Simulation summary

α-cristobalite SiO2(101) with 4.9 single silanols per nm², band of the bend of OH bonded to Hf and Si (mixed with the bend of OH bonded to Si; one mode per cell) at the reacting site after the step Hf-O-H* + AlMe3 → Hf-O-AlMe2* + CH4 (earlier: HfCl4 binds at O-H and loses Cl as HCl, then H2O replaces the grafted group's Cl with OH, releasing HCl (three times)), 1.6 nm² cell / r2SCAN+rVV10 (remark: not checked against measurements; the product may have lower forms) / infrared band strength per cell for out-of-plane polarisation 180 km/mol